First-principles data

[HSE06] Sn3SSe2 (P-3m1), (10-10) surface, 7.2 Å film: electron affinity = 4.11 eV
[PET-OMAD-S (machine-learned potential)] PtPI (P3m1) (remark: doubtful: it includes the strain energy of another functional's geometry): energy of formation = -0.20 eV per atom